DFT results

| crystal | functional | remark | result |
|---|---|---|---|
| SiH3Cl adsorbed on Cu(111) | rev-vdW-DF2 | - | shortest Si–Cu bond length between adsorbate and surface 2.35 angstrom; shortest H–Cu bond length between adsorbate and surface 1.63 angstrom; longest Si-H bond length in the adsorbate 1.68 angstrom; intramolecular Si–Cl bond length of the adsorbed species 2.11 angstrom |
| gas-phase dissociative ionization e⁻ + BH(OMe)2 → BH(OMe)⁺ + OCH3 + 2 e⁻ | CCSD(T)//ωB97X-D3(BJ) | not checked against measurements | thermodynamic threshold (T = 0 K) 12.18 eV |